{"compound": "CsLiO", "space_group": "P4/nmm", "system": "(001) surface", "method": "band alignment in G0W0 (on r2SCAN's bands)", "G0W0 ionization potential of the most stable surface [eV]": 2.55, "depth of the G0W0 quasiparticle conduction band edge below the vacuum level [eV]": -1.30}
{"compound": "LiNH2", "space_group": "P-421m, no. 113", "system": "(001) surface plane", "method": "band alignment in G0W0 (on r2SCAN's bands)", "G0W0 ionization potential of the most stable surface [eV]": 6.74, "depth of the G0W0 quasiparticle conduction band edge below the vacuum level [eV]": 0.17}
{"compound": "SrTeO3", "space_group": "P21/c", "system": "(100) surface", "method": "band alignment in G0W0 (on r2SCAN's bands)", "G0W0 ionization potential of the most stable surface [eV]": 7.03, "depth of the G0W0 conduction band minimum below the vacuum level at the most stable surface [eV]": 1.10}
{"compound": "6H-SiC", "space_group": "P63mc", "system": "(11-20) surface", "method": "band alignment in G0W0 (on r2SCAN's bands)", "G0W0 ionization potential of the most stable surface [eV]": 7.04, "depth of the G0W0 quasiparticle conduction band edge below the vacuum level [eV]": 3.78, "experimental value": "SiC (6H, P63mc): electron affinity 3.8 eV; SiC (cubic, F-43m): ionisation energy 7 eV (photoemission threshold)"}
{"compound": "Rb2CaSnO4", "space_group": "I-4", "system": "(100) surface", "method": "band alignment in G0W0 (on r2SCAN's bands)", "remark": "about 1.1 eV less on a face of like energy; a learned potential puts a cut that couldn't be used 0.06 J/m² lower", "G0W0 ionization potential of the most stable surface [eV]": 7.95, "depth of the G0W0 quasiparticle conduction band edge below the vacuum level [eV]": 2.58}
{"compound": "La3AlO6", "space_group": "Cmc21, no. 36", "system": "(110) surface plane", "method": "G0W0 from r2SCAN, with the vacuum from r2SCAN", "G0W0 ionization potential of the most stable surface [eV]": 6.09, "depth of the G0W0 conduction band minimum below the vacuum level at the most stable surface [eV]": -0.77}
{"compound": "CrSn4O11", "space_group": "P-1, no. 2", "system": "(001) surface plane", "method": "band alignment in G0W0 (on r2SCAN's bands)", "G0W0 ionization potential of the most stable surface [eV]": 9.71, "depth of the G0W0 quasiparticle conduction band edge below the vacuum level [eV]": 5.85}
{"compound": "Rb3Al2H3F6", "space_group": "P63/m, no. 176", "system": "(10-10) surface plane", "method": "band alignment in G0W0 (on r2SCAN's bands)", "G0W0 ionization potential of the most stable surface [eV]": 7.49, "depth of the G0W0 conduction band minimum below the vacuum level at the most stable surface [eV]": -0.20}
{"compound": "Be(HCO3)2", "space_group": "P4122, no. 91", "system": "(110) surface plane", "method": "band alignment in G0W0 (on r2SCAN's bands)", "G0W0 ionization potential of the most stable surface [eV]": 9.66, "depth of the G0W0 conduction band minimum below the vacuum level at the most stable surface [eV]": -0.66}
{"compound": "TlMgF3", "space_group": "Fd-3m, no. 227", "system": "(100) surface plane", "method": "band alignment in G0W0 (on r2SCAN's bands)", "remark": "a learned potential puts a cut that couldn't be used 0.14 J/m² lower; the crystal distorts in a learned potential", "G0W0 ionization potential of the most stable surface [eV]": 8.91, "depth of the G0W0 conduction band minimum below the vacuum level at the most stable surface [eV]": 5.93}
{"compound": "PN2H", "space_group": "P212121, no. 19", "system": "(100) surface plane", "method": "G0W0 from r2SCAN, with the vacuum from r2SCAN", "G0W0 ionization potential of the most stable surface [eV]": 6.28, "depth of the G0W0 conduction band minimum below the vacuum level at the most stable surface [eV]": -0.99}
{"compound": "BeCO3", "space_group": "P3121, no. 152", "system": "(01-12) surface plane", "method": "band alignment in G0W0 (on r2SCAN's bands)", "G0W0 ionization potential of the most stable surface [eV]": 10.38, "depth of the G0W0 conduction band minimum below the vacuum level at the most stable surface [eV]": 0.30}